Relaxed structures from a DFT study of an O vacancy near the interface of orthorhombic HfO2(100) on amorphous Al2O3

They can include metastable forms and reference structures, such as a clean host or a free molecule. Learned potentials proposed many of the starting structures, and made any amorphous part.

A periodic cell (Al54Hf50O180), relaxed in HSE06:
284
Lattice="11.2608 0 0 0.0512 11.2991 0 0 0 24.4026" pbc="T T T"
O 7.102 3.958 0.029
O 6.202 1.589 0.092
O 3.612 8.169 0.095
O 7.449 8.727 0.125
O 4.505 10.74 0.077
O 1.396 3.419 0.169
O 4.689 4.485 0.234
O 8.592 6.124 0.16
O 10.047 10.071 0.363
O 8.973 2.203 0.497
O 11.098 6.483 0.526
O 1.836 10.976 0.514
Hf 6.416 11.05 0.926
Hf 4.138 6.381 1.044
Hf 1.905 1.675 1.124
Hf 8.834 4.259 1.133
Hf 11.06 8.354 1.203
Hf 1.07 5.083 1.415
Hf 9.849 0.638 1.544
Hf 5.531 3.03 1.454
Hf 7.523 7.216 1.492
Hf 3.251 9.706 1.454
O 3.772 1.81 1.81
O 8.156 10.921 1.965
O 10.604 4.05 2.08
O 1.543 8.569 2.061
O 5.91 6.176 2.223
O 9.433 7.921 2.396
O 5.095 10.185 2.445
O 0.439 1.158 2.482
O 7.302 3.416 2.543
O 2.808 5.64 2.509
O 6.053 1.213 2.682
O 3.861 7.977 2.709
O 1.635 3.396 2.765
O 8.342 5.665 2.774
O 10.561 10.241 2.83
O 0.408 6.366 3.124
O 7.101 8.525 3.113
O 2.666 10.889 3.129
O 9.384 1.767 3.219
O 4.888 3.936 3.217
Hf 4.347 0.637 3.703
Hf 8.795 9.629 3.684
Hf 11.118 2.891 3.763
Hf 6.584 5.114 3.838
Hf 2.123 7.404 3.767
Hf 7.539 1.834 4.065
Hf 3.074 4.073 4.102
Hf 9.857 6.342 4.065
Hf 5.324 8.616 4.077
Hf 0.822 10.856 4.093
O 3.18 2.011 4.622
O 0.959 8.82 4.647
O 7.708 11.067 4.625
O 9.974 4.316 4.665
O 5.44 6.58 4.696
O 0.164 1.292 5.111
O 2.418 5.818 5.111
O 9.194 8.084 5.067
O 4.688 10.362 5.096
O 6.918 3.535 5.167
O 5.788 1.296 5.345
O 1.314 3.541 5.381
O 8.069 5.812 5.356
O 3.553 8.094 5.353
O 10.338 10.336 5.401
O 8.803 2.026 5.825
O 4.323 4.283 5.841
O 11.077 6.552 5.815
O 6.594 8.825 5.806
O 2.087 11.052 5.833
Hf 1.948 1.785 6.382
Hf 8.711 4.071 6.391
Hf 4.213 6.34 6.385
Hf 10.967 8.599 6.375
Hf 6.489 10.859 6.367
Hf 9.942 0.612 6.708
Hf 5.475 2.858 6.731
Hf 0.961 5.122 6.713
Hf 7.734 7.389 6.702
Hf 3.252 9.654 6.727
O 3.768 1.698 7.293
O 10.535 3.96 7.295
O 6.054 6.229 7.25
O 1.53 8.543 7.289
O 8.287 10.77 7.3
O 0.467 1.113 7.713
O 7.245 3.4 7.744
O 2.733 5.645 7.692
O 9.502 7.923 7.741
O 5.046 10.165 7.773
O 6.128 1.137 8.006
O 1.614 3.37 8.025
O 8.422 5.642 7.962
O 3.893 7.914 7.971
O 10.62 10.155 7.995
O 0.394 6.253 8.448
O 9.379 1.744 8.477
O 4.898 3.954 8.482
O 7.161 8.471 8.452
O 2.699 10.75 8.493
Hf 4.38 0.564 9.022
Hf 11.073 2.84 9.019
Hf 6.608 5.123 8.989
Hf 2.123 7.346 8.981
Hf 8.832 9.664 9.046
Hf 9.85 6.351 9.338
Hf 0.833 10.756 9.283
Hf 7.578 1.824 9.405
Hf 3.096 3.981 9.351
Hf 5.373 8.528 9.386
O 5.353 6.489 9.818
O 3.19 1.943 9.922
O 0.937 8.751 9.907
O 10.031 4.325 9.985
O 7.688 11.097 9.959
O 2.445 5.709 10.218
O 0.197 1.183 10.275
O 6.987 3.565 10.332
O 9.261 8.079 10.391
O 8.031 5.844 10.518
O 4.727 10.292 10.482
O 3.512 8.023 10.631
O 10.272 10.375 10.594
O 5.717 1.324 10.685
O 1.304 3.455 10.692
O 6.727 8.836 11.006
O 8.843 2.006 11.154
O 4.333 4.212 11.219
O 11.065 6.573 11.174
O 2.096 10.871 11.175
Hf 1.868 1.547 11.491
Hf 8.588 4.126 11.627
Hf 4.08 6.248 11.601
Hf 11.01 8.697 11.621
Hf 6.488 10.801 11.676
Hf 0.79 5.014 11.883
Hf 7.835 7.368 11.941
Hf 9.967 0.593 12.147
Hf 3.374 9.498 12.091
Hf 5.309 2.711 12.2
O 5.878 6.764 12.335
O 10.396 4.073 12.64
O 3.39 1.941 12.738
O 2.354 5.888 12.706
O 8.389 10.618 12.674
O 1.486 8.485 12.765
O 0.397 1.61 12.899
O 7.083 3.366 12.946
O 8.297 5.663 13.077
O 9.633 8.037 13.087
O 11.056 10.291 13.076
O 6.089 0.909 13.175
O 5.184 9.77 13.16
O 3.8 7.672 13.395
O 7.353 8.199 13.813
O 9.397 1.918 13.89
Al 10.929 2.934 13.926
O 1.357 3.851 13.862
Al 5.602 7.733 13.877
O 2.845 10.389 13.876
Al 2.098 7.121 14.018
O 4.393 3.736 14.13
Al 8.634 9.456 14.05
Al 2.86 2.857 14.165
Al 1.177 9.864 14.166
Al 7.898 2.693 14.336
O 0.309 6.322 14.43
Al 7.661 5.682 14.722
Al 10.132 7.306 14.695
Al 6.365 0.315 14.8
O 5.909 6.025 14.787
Al 4.187 9.899 14.978
Al 4.455 5.114 15.184
O 7.734 10.49 15.234
O 2.747 5.775 15.331
O 1.571 8.378 15.267
O 8.084 4.091 15.41
Al 0.965 4.92 15.375
O 9.998 8.997 15.352
O 6.963 1.792 15.467
O 2.248 2.115 15.538
O 5.227 8.466 15.468
O 10.778 3.811 15.573
O 0.751 10.929 15.6
O 8.885 6.559 15.705
O 5.032 11.278 15.767
Al 1.595 0.897 16.501
O 3.212 9.908 16.505
Al 10.948 9.918 16.55
Al 9.358 3.92 16.661
O 4.412 4.842 16.937
Al 2.191 8.609 16.922
Al 8.141 10.242 16.934
Al 6.075 8.085 16.975
Al 7.296 1.971 17.158
O 1.15 5.216 17.197
O 9.037 2.278 17.305
O 7.808 8.563 17.288
Al 2.902 5.641 17.448
O 6.614 6.4 17.421
O 9.738 10.82 17.398
Al 4.321 10.962 17.453
Al 8.525 6.836 17.624
O 7.216 0.28 17.72
O 3.088 7.361 17.738
O 2.789 0.68 17.812
O 0.419 1.292 17.789
O 0.714 9.167 17.794
O 6.408 3.183 17.899
Al 5.893 4.814 17.907
O 5.333 9.388 17.89
O 9.004 5.051 17.969
O 10.281 7.155 18.222
Al 9.997 1.115 18.31
Al 0.203 5.852 18.559
O 4.982 0.267 19.017
Al 1.655 1.102 19.152
O 3.092 5.341 19.274
Al 11.294 8.321 19.27
Al 6.793 0.15 19.424
O 1.212 7.003 19.449
Al 5.008 9.213 19.583
O 1.695 2.843 19.743
O 5.783 4.896 19.674
O 7.948 6.774 19.707
Al 3.053 7.232 19.723
O 10.182 2.205 19.77
O 10.833 4.78 19.795
O 4.985 7.467 19.832
O 3.229 9.189 19.819
O 8.891 0.241 19.853
Al 9.015 5.142 19.954
O 9.787 8.89 20.125
O 0.614 11.236 20.075
Al 3.077 3.884 20.225
O 4.409 2.759 20.302
O 8.066 3.733 20.314
Al 6.273 6.417 20.32
O 6.443 9.997 20.326
Al 4.114 0.993 20.38
O 6.867 1.618 20.352
Al 0.117 3.248 20.415
Al 6.222 3.319 20.455
Al 8.607 2.028 20.611
Al 2.078 10.245 20.706
Al 10.26 10.563 20.653
O 0.811 8.958 20.933
Al 8.86 7.684 21.123
O 9.282 5.999 21.57
O 3.017 7.188 21.774
O 4.913 0.313 21.885
O 2.533 4.316 21.914
O 7.712 8.685 22.034
O 0.237 2.8 22.12
O 6.367 6.246 22.061
Al 6.268 10.312 22.066
O 6.178 3.502 22.266
O 8.725 2.084 22.388
O 0.471 6.364 22.428
Al 0.276 8.118 22.377
O 2.753 10.122 22.387
O 10.241 10.566 22.395
O 5.261 8.894 22.503
Al 2.13 5.917 22.626
Al 3.563 8.561 22.775
Al 1.808 3.019 22.907
O 9.835 7.995 22.897
Al 3.635 0.173 23.114
Al 6.541 7.781 23.084
Al 10.026 6.021 23.288
O 7.39 10.87 23.34
O 2.736 1.636 23.386
Al 7.256 2.49 23.352
Al 10.163 2.5 23.409
Al 6.026 4.971 23.38
Al 8.801 9.577 23.374
O 10.014 4.248 23.779
O 0.827 8.94 23.801
Al 0.264 10.676 23.783
O 11.129 1.126 24.212
O 2.429 5.837 24.349
O 5.898 6.685 24.314

A periodic cell (Al108Hf100O361, charge +2), relaxed in HSE06:
569
Lattice="11.312 11.2991 0 -11.2096 11.2991 0 0 0 24.4026" pbc="T T T"
O -4.047 15.263 0.028
O 7.184 15.252 0.032
O 3.627 8.122 0.104
O -7.638 8.173 0.075
O 7.381 8.643 0.086
O -6.533 10.557 0.064
O 4.491 10.714 0.064
O 6.27 12.89 0.085
O 1.48 14.765 0.15
O 1.622 3.18 0.192
O -2.663 6.106 0.159
O -3.782 8.751 0.179
O -8.843 11.321 0.24
O -4.923 12.834 0.218
O 4.772 15.793 0.217
O -2.573 17.427 0.181
O 9.891 10.023 0.313
O -6.514 15.705 0.276
O -1.107 10.121 0.416
O -2.252 13.5 0.449
O 1.874 11.02 0.525
O 9.023 13.494 0.463
O -0.058 17.89 0.491
O -0.121 6.318 0.564
Hf 6.367 11.058 0.935
Hf -4.736 10.98 0.967
Hf 4.229 17.684 1.025
Hf -2.398 4.26 1.127
Hf 4.143 6.34 1.051
Hf -0.212 8.24 1.062
Hf 1.986 13.026 1.115
Hf -2.343 15.585 1.161
Hf -0.155 19.723 1.26
Hf 1.126 4.967 1.422
Hf 3.222 9.676 1.449
Hf -9.205 12.91 1.43
Hf 1.144 16.434 1.386
Hf -3.696 7.221 1.521
Hf -7.878 9.734 1.452
Hf -5.607 14.319 1.527
Hf 5.603 14.334 1.451
Hf -3.692 18.504 1.497
Hf -1.292 11.945 1.573
Hf 9.839 11.93 1.553
O 3.844 13.122 1.81
O -7.307 13.152 1.903
O -0.608 3.912 2.016
O 1.499 8.516 2.022
O -3.024 10.916 2.015
O 8.12 10.909 1.964
O 1.634 20.033 2.032
O -0.569 15.41 2.086
O -5.318 6.199 2.227
O 5.912 6.167 2.229
O -1.753 7.928 2.407
O 5.073 10.174 2.437
O -1.792 19.227 2.383
O 0.384 1.094 2.504
O 2.833 5.572 2.507
O -6.131 10.209 2.51
O 0.542 12.5 2.486
O 7.373 14.72 2.54
O 2.873 16.987 2.48
O -3.85 14.735 2.57
O 3.838 7.95 2.712
O -7.363 8.011 2.692
O 6.099 12.513 2.682
O 1.713 14.744 2.746
O 1.656 3.327 2.827
O -2.869 5.658 2.767
O -5.077 12.51 2.767
O -2.854 16.978 2.784
O -0.662 21.502 2.783
O -0.697 10.345 2.9
O -8.61 11.078 2.988
O 0.442 6.237 3.141
O -4.119 8.537 3.121
O 7.088 8.519 3.106
O 2.671 10.854 3.135
O 0.471 17.777 3.066
O 9.414 13.049 3.216
O -1.787 13.125 3.206
O 4.956 15.264 3.2
O -6.273 15.241 3.27
Hf 8.769 9.62 3.685
Hf -2.417 9.653 3.722
Hf 4.389 11.93 3.706
Hf 2.209 18.733 3.743
Hf -0.17 2.881 3.798
Hf -4.648 5.12 3.837
Hf 2.094 7.386 3.756
Hf -6.785 11.962 3.757
Hf -0.051 14.215 3.769
Hf -4.604 16.429 3.869
Hf 3.112 4.075 4.145
Hf -1.37 6.358 4.077
Hf -5.894 8.616 4.103
Hf 5.304 8.612 4.079
Hf -10.443 10.844 4.089
Hf 0.846 10.865 4.117
Hf -3.609 13.148 4.106
Hf 7.575 13.136 4.078
Hf 3.147 15.389 4.095
Hf -1.33 17.653 4.063
O -1.29 4.315 4.646
O 0.955 8.807 4.638
O 7.708 11.074 4.624
O 3.233 13.319 4.608
O 1.034 20.133 4.629
O -5.799 6.583 4.693
O 5.45 6.588 4.708
O -3.5 11.082 4.67
O -7.985 13.324 4.657
O -1.202 15.639 4.671
O 0.174 1.284 5.109
O 2.438 5.821 5.121
O -2.048 8.088 5.087
O -6.558 10.365 5.112
O 4.694 10.365 5.097
O 0.229 12.61 5.116
O 2.482 17.142 5.075
O -2.004 19.389 5.054
O -4.268 14.845 5.19
O 6.969 14.843 5.168
O -7.687 8.104 5.341
O 5.837 12.601 5.344
O 1.323 3.536 5.399
O -3.173 5.818 5.351
O 3.553 8.1 5.354
O -0.893 10.335 5.443
O 10.351 10.342 5.375
O -5.387 12.597 5.386
O 1.387 14.858 5.375
O -3.118 17.122 5.361
O -0.166 6.549 5.819
O -4.646 8.833 5.816
O 6.601 8.832 5.794
O -9.146 11.053 5.784
O 2.103 11.063 5.847
O -2.367 13.346 5.846
O 8.869 13.336 5.812
O 4.376 15.59 5.837
O -0.109 17.869 5.796
O -6.872 15.593 5.868
Hf -2.547 4.078 6.397
Hf 4.215 6.356 6.399
Hf -0.283 8.598 6.4
Hf -4.749 10.864 6.4
Hf 6.486 10.862 6.368
Hf -9.247 13.081 6.389
Hf 2.005 13.099 6.388
Hf -2.484 15.387 6.409
Hf 4.274 17.646 6.382
Hf -0.237 19.905 6.371
Hf 0.976 5.12 6.726
Hf -3.509 7.39 6.714
Hf -7.994 9.661 6.73
Hf 3.26 9.657 6.735
Hf -1.25 11.915 6.732
Hf 9.994 11.913 6.706
Hf 5.526 14.165 6.735
Hf 1.019 16.433 6.708
Hf -3.478 18.696 6.704
Hf -5.721 14.165 6.756
O -5.198 6.234 7.245
O -0.722 3.965 7.289
O 6.062 6.232 7.255
O 1.54 8.549 7.296
O -2.962 10.787 7.332
O 8.292 10.775 7.288
O -7.432 13.002 7.306
O 3.823 13.008 7.296
O -0.66 15.279 7.304
O 1.59 19.855 7.273
O 0.473 1.109 7.705
O 2.743 5.647 7.706
O 0.532 12.42 7.719
O 7.3 14.705 7.739
O 2.785 16.961 7.671
O -1.704 19.228 7.724
O -1.748 7.926 7.756
O -6.205 10.17 7.786
O 5.05 10.17 7.775
O -3.95 14.704 7.761
O 1.615 3.372 8.033
O -2.833 5.648 7.964
O -7.357 7.923 7.962
O 3.898 7.919 7.973
O -0.635 10.159 8.022
O -5.074 12.442 8.031
O 6.181 12.443 8.002
O 1.675 14.679 8.022
O -2.784 16.948 7.966
O -0.587 21.457 7.978
O 7.16 8.48 8.446
O 0.448 17.567 8.436
O 0.398 6.259 8.452
O -4.092 8.478 8.458
O -8.561 10.763 8.477
O 2.705 10.752 8.501
O 9.432 13.047 8.466
O -1.82 13.055 8.494
O -6.305 15.253 8.498
O 4.951 15.264 8.479
Hf -0.19 2.846 9.019
Hf -4.649 5.133 8.99
Hf 2.123 7.354 8.991
Hf 8.83 9.671 9.037
Hf -6.826 11.87 9.034
Hf 4.433 11.871 9.026
Hf -0.126 14.148 9.027
Hf -4.6 16.427 8.998
Hf 2.181 18.651 8.97
Hf -2.424 9.672 9.07
Hf -1.405 6.358 9.348
Hf -10.427 10.761 9.271
Hf 0.844 10.76 9.297
Hf -1.353 17.648 9.334
Hf 3.097 3.988 9.358
Hf -5.88 8.536 9.391
Hf 5.374 8.536 9.388
Hf -3.621 13.127 9.424
Hf 7.63 13.131 9.4
Hf 3.154 15.277 9.355
O -5.905 6.497 9.813
O 5.351 6.496 9.816
O 0.933 8.755 9.916
O 7.685 11.105 9.948
O -8.019 13.247 9.927
O 3.236 13.244 9.931
O 0.988 20.055 9.889
O -1.229 4.33 9.983
O -3.565 11.106 9.987
O -1.175 15.627 9.995
O 2.437 5.716 10.227
O 2.504 17.014 10.203
O 0.193 1.186 10.268
O 0.249 12.489 10.275
O -4.232 14.865 10.347
O 7.045 14.874 10.322
O -1.999 8.085 10.402
O -1.949 19.378 10.372
O -3.229 5.855 10.523
O -6.535 10.296 10.492
O 4.725 10.299 10.483
O -3.179 17.142 10.519
O -7.751 8.03 10.621
O 3.51 8.032 10.631
O -0.996 10.384 10.618
O 10.266 10.381 10.574
O 1.302 3.457 10.694
O -5.495 12.621 10.703
O 5.768 12.633 10.68
O 1.353 14.76 10.696
O 6.734 8.85 10.998
O -4.529 8.851 11.016
O 8.894 13.313 11.147
O -0.197 6.577 11.179
O -9.17 10.871 11.165
O 2.09 10.879 11.18
O -2.374 13.31 11.177
O -6.883 15.522 11.218
O 4.385 15.515 11.214
O -0.141 17.874 11.164
Hf -9.349 12.847 11.486
Hf 1.903 12.852 11.5
Hf -2.677 4.133 11.626
Hf 4.074 6.259 11.6
Hf -0.257 8.704 11.635
Hf -2.628 15.426 11.636
Hf 4.127 17.552 11.591
Hf -0.206 19.999 11.595
Hf -4.777 10.811 11.698
Hf 6.484 10.812 11.667
Hf 0.79 5.019 11.882
Hf 0.826 16.312 11.887
Hf -3.38 18.671 11.926
Hf -3.425 7.377 11.951
Hf -7.885 9.502 12.08
Hf 3.365 9.506 12.094
Hf 10.012 11.897 12.131
Hf -1.263 11.883 12.169
Hf -5.908 14.022 12.194
Hf 5.346 14.013 12.204
O -5.388 6.78 12.327
O 5.872 6.788 12.322
O -0.867 4.08 12.637
O -0.824 15.374 12.649
O 2.355 5.884 12.717
O -2.889 10.624 12.723
O 8.385 10.629 12.656
O -7.824 13.235 12.73
O 3.428 13.237 12.743
O 2.404 17.171 12.702
O 1.485 8.49 12.762
O 1.527 19.779 12.75
O 0.387 1.613 12.896
O 0.421 12.91 12.906
O 7.124 14.672 12.941
O -4.145 14.685 12.962
O -2.968 5.669 13.082
O -1.641 8.048 13.094
O -0.203 10.297 13.086
O -2.914 16.968 13.077
O -1.586 19.336 13.055
O -0.165 21.586 13.05
O -6.082 9.78 13.17
O 5.18 9.768 13.155
O -5.117 12.227 13.205
O 6.125 12.214 13.171
O -7.475 7.674 13.375
O 3.792 7.676 13.392
O -3.919 8.191 13.844
O 7.353 8.203 13.807
O -1.879 1.93 13.892
Al -0.345 2.938 13.919
O 1.348 3.849 13.875
Al -5.677 7.739 13.868
Al 5.594 7.774 13.854
O -8.428 10.384 13.868
O 2.835 10.402 13.88
O -1.848 13.226 13.921
Al -0.309 14.23 13.932
O 1.392 15.138 13.874
Al 2.085 7.138 14.008
Al 8.622 9.464 14.024
Al 2.14 18.415 13.999
Al -2.666 9.466 14.104
O -6.834 15.044 14.103
O 4.439 15.024 14.121
Al 1.216 21.145 14.125
Al 2.851 2.853 14.15
Al 1.167 9.878 14.183
Al 2.902 14.148 14.172
Al 7.936 14.009 14.336
O 0.3 6.335 14.423
Al -3.361 13.985 14.353
O 0.352 17.611 14.407
Al -1.095 18.592 14.65
Al -3.61 5.704 14.723
Al -1.133 7.323 14.691
Al -3.575 16.983 14.705
O -5.365 6.031 14.769
O 5.887 6.04 14.753
Al -4.89 11.619 14.831
Al 6.393 11.634 14.797
Al -7.1 9.901 14.984
Al 4.168 9.921 14.988
Al 4.426 5.142 15.12
O 7.714 10.506 15.205
Al 4.508 16.406 15.162
O 2.729 5.791 15.335
O 1.568 8.388 15.259
O -3.578 10.5 15.299
O 2.797 17.066 15.328
O 1.596 19.669 15.251
O -1.24 20.284 15.318
O -3.204 4.107 15.421
Al 0.944 4.933 15.367
O -1.284 9.008 15.358
O -3.194 15.39 15.444
Al 0.995 16.209 15.361
O -6.078 8.46 15.458
O 5.221 8.497 15.456
O -4.304 13.107 15.513
O 6.986 13.116 15.467
O -8.939 13.384 15.521
O -0.499 3.821 15.57
O -10.533 10.915 15.551
O 0.725 10.937 15.62
O 2.301 13.412 15.553
O -0.468 15.116 15.576
O -2.363 6.555 15.715
O -2.328 17.845 15.678
O -6.278 11.281 15.797
O 5.016 11.3 15.777
Al -9.613 12.149 16.435
O -8.119 9.931 16.501
O 3.201 9.921 16.515
Al 1.62 12.209 16.516
Al -0.29 21.212 16.49
Al -0.37 9.951 16.567
Al -1.915 3.949 16.653
Al -1.882 15.205 16.663
O 4.419 4.839 16.873
Al -5.194 8.069 16.949
Al 6.081 8.145 16.948
Al 2.168 8.626 16.917
Al 8.138 10.26 16.893
O 4.473 16.124 16.917
Al 2.202 19.904 16.904
Al -3.203 10.262 17.021
O 1.142 5.222 17.192
Al -3.933 13.245 17.19
Al 7.319 13.295 17.155
O 1.205 16.495 17.179
O -2.254 2.316 17.311
O -3.462 8.555 17.293
O 7.82 8.588 17.272
O 9.733 10.838 17.335
O -2.219 13.575 17.347
O -4.576 17.752 17.317
Al 2.903 5.664 17.395
O -4.643 6.385 17.37
O -1.59 10.844 17.422
Al 2.957 16.93 17.383
Al -7.009 10.927 17.482
Al 4.292 10.994 17.463
Al -2.689 18.132 17.549
Al -2.744 6.837 17.604
O 0.36 1.29 17.702
O 3.091 7.379 17.718
O 7.289 11.594 17.699
O 3.109 18.65 17.69
O 0.671 9.152 17.773
O -4.121 11.595 17.816
O -8.469 12.009 17.819
O 2.803 11.98 17.834
O 0.433 12.632 17.783
Al -5.291 16.196 17.763
O 0.71 20.476 17.77
O -5.94 9.347 17.855
O 5.34 9.424 17.899
Al 5.946 16.122 17.895
O -2.25 5.056 17.986
O -4.845 14.468 17.993
O 6.46 14.487 17.968
O -2.301 16.333 17.959
O -0.932 18.396 18.144
O -1.003 7.13 18.305
Al 9.995 12.426 18.259
Al -1.225 12.414 18.379
Al 0.289 17.138 18.541
Al 0.227 5.852 18.58
O 5.069 11.633 18.992
Al -9.651 12.502 18.997
O 3.091 5.344 19.221
O -6.505 11.275 19.168
Al 1.662 12.438 19.151
O 3.144 16.671 19.235
Al -0.001 19.572 19.175
Al 0.046 8.335 19.282
O 1.231 7.016 19.439
Al 6.861 11.441 19.39
O 1.238 18.339 19.44
Al -4.785 11.472 19.455
O -5.405 16.28 19.503
O -3.383 6.798 19.644
Al 5 9.21 19.585
Al -6.324 9.363 19.563
Al 3.109 18.545 19.636
Al 3.053 7.252 19.706
O -8.147 9.159 19.7
O 1.749 14.207 19.696
O 5.853 16.245 19.661
O -3.27 18.059 19.71
O -0.99 2.177 19.776
O 1.765 2.788 19.779
O -0.38 4.76 19.828
O 4.984 7.475 19.836
O -6.319 7.56 19.843
O 3.221 9.211 19.802
O 9.027 11.543 19.766
O -1.037 13.6 19.77
O -0.393 16.121 19.776
Al -2.199 5.176 19.94
O -2.232 11.611 19.909
Al -4.912 14.613 19.863
Al -2.215 16.439 19.925
O 0.56 11.175 19.972
O -1.488 20.169 20.014
O -1.472 8.939 20.102
Al 3.102 3.922 20.198
O -10.32 11.31 20.159
Al 3.143 15.215 20.193
O -3.119 3.75 20.322
Al 6.265 6.412 20.316
Al -5.053 6.479 20.312
O 6.432 10.019 20.334
O -4.414 12.93 20.32
O 6.959 12.919 20.326
O 4.522 14.144 20.303
O -3.195 15.026 20.276
O -4.776 9.987 20.377
Al 4.43 12.406 20.425
O -6.69 14.212 20.355
Al 0.186 14.599 20.404
Al 6.35 14.675 20.423
Al 0.174 3.235 20.469
O 2.773 11.908 20.498
Al 10.278 10.493 20.578
Al -2.61 13.312 20.619
Al 8.714 13.328 20.6
Al -9.225 10.018 20.737
Al 2.053 10.243 20.712
Al -0.983 10.588 20.669
Al -2.496 7.74 20.892
O 0.808 8.936 20.943
O 0.681 20.307 20.963
Al -2.348 18.952 21.102
O -1.924 6.18 21.52
O -1.931 17.268 21.57
O 3.012 7.19 21.762
Al -6.328 13.335 21.844
O 3.06 18.546 21.763
O 2.513 4.355 21.868
O 5.016 11.637 21.931
O 2.623 15.649 21.888
O -4.844 6.254 22.04
O 7.649 8.569 22.006
O -4.912 17.389 22.042
O -3.373 8.66 22.1
Al -4.86 10.298 22.133
Al 6.221 10.277 22.081
O 0.34 14.136 22.104
O 0.333 2.738 22.166
O -8.317 10.112 22.248
O -6.066 11.641 22.168
O 6.304 14.805 22.248
O 10.006 10.588 22.273
O 0.462 6.411 22.441
Al 0.258 8.173 22.424
O 2.771 10.125 22.38
O -0.911 10.477 22.419
O -2.428 13.412 22.376
O 8.822 13.361 22.371
O 0.548 17.68 22.43
Al 0.337 19.413 22.449
O 5.227 8.844 22.48
O -5.859 8.853 22.506
O -5.152 14.486 22.467
Al 2.112 5.938 22.613
Al 2.217 17.242 22.605
O -7.947 13.118 22.709
Al -7.55 8.545 22.757
Al 3.521 8.556 22.792
O -1.382 19.306 22.849
Al 1.949 2.984 22.884
Al 1.911 14.35 22.894
Al 6.468 7.678 23.053
Al -4.596 7.752 23.106
Al 3.678 11.48 23.105
Al -1.21 6.046 23.307
Al -7.566 11.408 23.273
Al -1.18 17.321 23.287
Al -1.062 2.482 23.408
O -1.287 7.996 23.362
Al 8.652 9.479 23.366
O 7.337 10.807 23.35
O -3.7 10.876 23.384
O 2.827 12.969 23.396
Al -0.976 13.828 23.388
Al 7.359 13.784 23.361
Al -5.219 16.158 23.415
Al 6.124 16.268 23.37
Al -2.345 9.57 23.455
Al -3.756 13.682 23.561
Al -0.07 21.974 23.598
O -1.224 4.237 23.729
O 0.984 8.959 23.797
Al 0.36 10.69 23.826
O -1.137 15.565 23.804
O 0.846 20.463 23.767
O -0.172 1.018 24.204
O -0.04 12.461 24.213
O 2.437 5.747 24.33
O 5.881 6.585 24.295
O -5.311 6.677 24.307
O 2.518 17.155 24.324
